Calculations on A15 RuCr3 with HSEsol yield a Poisson's ratio (Hill) of 0.341, an aggregate compressional wave velocity VP of 7.140 km s⁻¹, a speed of sound (shear waves, polycrystal) of 3.507 km s⁻¹ and a Debye characteristic temperature from elastic data of 517.8 K. Calculations on cubic Zr3MgAs (No. 221) with DFT (PBEsol) yield a Poisson's ratio (Hill) of 0.307, an aggregate compressional wave velocity VP of 5.429 km s⁻¹, a speed of sound (shear waves, polycrystal) of 2.867 km s⁻¹ and a Debye characteristic temperature from elastic data of 326.9 K. With optB88-vdW, we obtain for antifluorite Li2Te (Fm-3m) a Poisson's ratio (Hill) of 0.214, an aggregate compressional wave velocity VP of 3.911 km s⁻¹, a speed of sound (shear waves, polycrystal) of 2.360 km s⁻¹ and a Debye characteristic temperature from elastic data of 273.0 K. With DFT (r2SCAN), we obtain for cubic Pb6Ir7Y4 (No. 229) (same cell size and shape as Y4Ir7Ge6) a Poisson's ratio (Hill) of 0.313, an aggregate compressional wave velocity VP of 5.381 km s⁻¹, a speed of sound (shear waves, polycrystal) of 2.805 km s⁻¹ and a Debye characteristic temperature from elastic data of 362.1 K. With DFT (r2SCAN), we obtain for cubic LuLa6Se8 (No. 225) a Poisson's ratio (Hill) of 0.268, an aggregate compressional wave velocity VP of 4.229 km s⁻¹, a speed of sound (shear waves, polycrystal) of 2.381 km s⁻¹ and a Debye characteristic temperature from elastic data of 254.5 K. With DFT (r2SCAN), we obtain for monoclinic Cu4CaBaO6 (No. 11) (same cell size and shape as CaPbCu4O6) a Poisson's ratio (Hill) of 0.398, an aggregate compressional wave velocity VP of 3.937 km s⁻¹, a speed of sound (shear waves, polycrystal) of 1.619 km s⁻¹ and a Debye characteristic temperature from elastic data of 230.9 K. Calculations on rhombohedral NiCaF6 (No. 148) with hybrid DFT (HSE06) (remark: doubtful: two programs disagree under PBEsol) yield a Poisson's ratio (Hill) of 0.132. Calculations on cubic MoP2 (No. 205) with DFT (r2SCAN) yield a Poisson's ratio (Hill) of 0.463, an aggregate compressional wave velocity VP of 5.232 km s⁻¹, a speed of sound (shear waves, polycrystal) of 1.379 km s⁻¹ and a Debye characteristic temperature from elastic data of 178.2 K. Calculations on double perovskite Ba2MnMoO6 (Fm-3m) with DFT (r2SCAN) yield a Poisson's ratio (Hill) of 0.286, an aggregate compressional wave velocity VP of 5.986 km s⁻¹, a speed of sound (shear waves, polycrystal) of 3.279 km s⁻¹ and a Debye characteristic temperature from elastic data of 454.7 K. Calculations on NbIr2 (Fd-3m) with DFT (PBEsol) yield a Poisson's ratio (Hill) of 0.302, an aggregate compressional wave velocity VP of 5.438 km s⁻¹, a speed of sound (shear waves, polycrystal) of 2.896 km s⁻¹ and a Debye characteristic temperature from elastic data of 384.6 K. Calculations on cubic RuTa3 (No. 223) with DFT (PBEsol) yield a Poisson's ratio (Hill) of 0.321, an aggregate compressional wave velocity VP of 4.889 km s⁻¹, a speed of sound (shear waves, polycrystal) of 2.512 km s⁻¹ and a Debye characteristic temperature from elastic data of 327.9 K. With DFT (PBEsol), we obtain for TiMoCo6 (Fm-3m) a Poisson's ratio (Hill) of 0.260, an aggregate compressional wave velocity VP of 7.090 km s⁻¹, a speed of sound (shear waves, polycrystal) of 4.036 km s⁻¹ and a Debye characteristic temperature from elastic data of 600.9 K. With optB88-vdW, we obtain for cubic ZnCdRb2F6 (No. 225) a Poisson's ratio (Hill) of 0.292, an aggregate compressional wave velocity VP of 5.074 km s⁻¹, a speed of sound (shear waves, polycrystal) of 2.750 km s⁻¹ and a Debye characteristic temperature from elastic data of 363.3 K. Calculations on Mo3Pd (Pm-3n) with DFT (r2SCAN) yield a Poisson's ratio (Hill) of 0.355, an aggregate compressional wave velocity VP of 5.926 km s⁻¹, a speed of sound (shear waves, polycrystal) of 2.810 km s⁻¹ and a Debye characteristic temperature from elastic data of 378.6 K. With DFT (r2SCAN), we obtain for vacancy-ordered double perovskite PtCs2Br6 (No. 225) a Poisson's ratio (Hill) of 0.256, an aggregate compressional wave velocity VP of 2.039 km s⁻¹, a speed of sound (shear waves, polycrystal) of 1.167 km s⁻¹ and a Debye characteristic temperature from elastic data of 118.1 K. With DFT (r2SCAN), we obtain for cubic V (No. 223) a Poisson's ratio (Hill) of 0.399, an aggregate compressional wave velocity VP of 6.355 km s⁻¹, a speed of sound (shear waves, polycrystal) of 2.611 km s⁻¹ and a Debye characteristic temperature from elastic data of 368.9 K. Experiment gives V (Im-3m) a Poisson's ratio of 0.36 (commercial-purity metal), a transverse speed of sound of 2.78 km/s (polycrystal, 293 K) and a Debye temperature of 380 K (calorimetric, low-temperature limit). Experiment gives V (bcc, Im-3m) a longitudinal speed of sound of 6000 m/s. With hybrid DFT (HSE06), we obtain for cubic TaZrK2O6 (No. 225) a Poisson's ratio (Hill) of 0.259, an aggregate compressional wave velocity VP of 7.466 km s⁻¹, a speed of sound (shear waves, polycrystal) of 4.256 km s⁻¹ and a Debye characteristic temperature from elastic data of 590.1 K. With DFT (r2SCAN), we obtain for cubic YbKBr3 (No. 221) a Poisson's ratio (Hill) of 0.281, an aggregate compressional wave velocity VP of 3.165 km s⁻¹, a speed of sound (shear waves, polycrystal) of 1.745 km s⁻¹ and a Debye characteristic temperature from elastic data of 177.0 K. With DFT (PBEsol), we obtain for cubic FeGa (No. 221) a Poisson's ratio (Hill) of 0.302, an aggregate compressional wave velocity VP of 5.973 km s⁻¹, a speed of sound (shear waves, polycrystal) of 3.181 km s⁻¹ and a Debye characteristic temperature from elastic data of 467.0 K. With DFT (PBEsol), we obtain for Cd3BiCl3 (Pm) a Poisson's ratio (Hill) of 0.334, an aggregate compressional wave velocity VP of 2.130 km s⁻¹, a speed of sound (shear waves, polycrystal) of 1.063 km s⁻¹ and a Debye characteristic temperature from elastic data of 112.9 K. With DFT (r2SCAN), we obtain for cubic AlPtTa6 (No. 200) a Poisson's ratio (Hill) of 0.291, an aggregate compressional wave velocity VP of 4.764 km s⁻¹, a speed of sound (shear waves, polycrystal) of 2.586 km s⁻¹ and a Debye characteristic temperature from elastic data of 332.1 K. Calculations on cubic ZnMo3 (No. 223) with DFT (r2SCAN) yield a Poisson's ratio (Hill) of 0.302, an aggregate compressional wave velocity VP of 6.256 km s⁻¹, a speed of sound (shear waves, polycrystal) of 3.330 km s⁻¹ and a Debye characteristic temperature from elastic data of 449.5 K. With DFT (PBEsol), we obtain for orthorhombic CuAgPtCo (No. 25) (same cell size and shape as CoNiAgCu) a Poisson's ratio (Hill) of 0.377, an aggregate compressional wave velocity VP of 5.316 km s⁻¹, a speed of sound (shear waves, polycrystal) of 2.359 km s⁻¹ and a Debye characteristic temperature from elastic data of 343.4 K. Calculations on cubic In3Ba (No. 221) with DFT (PBEsol) yield a Poisson's ratio (Hill) of 0.238, an aggregate compressional wave velocity VP of 3.164 km s⁻¹, a speed of sound (shear waves, polycrystal) of 1.856 km s⁻¹ and a Debye characteristic temperature from elastic data of 198.0 K. Calculations on PtCoGeSi (P4mm) with hybrid DFT (HSE06) yield a Poisson's ratio (Hill) of 0.339. With DFT (PBEsol), we obtain for cubic CrNaCs2F6 (No. 225) a Poisson's ratio (Hill) of 0.289, an aggregate compressional wave velocity VP of 3.817 km s⁻¹, a speed of sound (shear waves, polycrystal) of 2.080 km s⁻¹ and a Debye characteristic temperature from elastic data of 273.3 K. Calculations on elpasolite InNaCs2F6 with DFT (r2SCAN) yield a Poisson's ratio (Hill) of 0.271, an aggregate compressional wave velocity VP of 3.767 km s⁻¹, a speed of sound (shear waves, polycrystal) of 2.110 km s⁻¹ and a Debye characteristic temperature from elastic data of 269.1 K. Calculations on cubic FeBe4Si (No. 216) with DFT (PBEsol) yield a Poisson's ratio (Hill) of 0.160, an aggregate compressional wave velocity VP of 9.903 km s⁻¹, a speed of sound (shear waves, polycrystal) of 6.303 km s⁻¹ and a Debye characteristic temperature from elastic data of 1020 K. With hybrid DFT (HSE06), we obtain for rhombohedral BiIrCa2O6 (No. 148) a Poisson's ratio (Hill) of 0.314, an aggregate compressional wave velocity VP of 5.250 km s⁻¹, a speed of sound (shear waves, polycrystal) of 2.736 km s⁻¹ and a Debye characteristic temperature from elastic data of 390.7 K. Calculations on orthorhombic NiCoRuTa (No. 47) with DFT (PBEsol) yield a Poisson's ratio (Hill) of 0.291, an aggregate compressional wave velocity VP of 5.784 km s⁻¹, a speed of sound (shear waves, polycrystal) of 3.142 km s⁻¹ and a Debye characteristic temperature from elastic data of 447.9 K. With DFT (PBEsol), we obtain for MgNbFeAl (F-43m) a Poisson's ratio (Hill) of 0.312, an aggregate compressional wave velocity VP of 6.355 km s⁻¹, a speed of sound (shear waves, polycrystal) of 3.321 km s⁻¹ and a Debye characteristic temperature from elastic data of 456.0 K. With DFT (r2SCAN), we obtain for Sr2NbIrO6 (Fm-3m) a Poisson's ratio (Hill) of 0.319, an aggregate compressional wave velocity VP of 6.458 km s⁻¹, a speed of sound (shear waves, polycrystal) of 3.328 km s⁻¹ and a Debye characteristic temperature from elastic data of 474.6 K.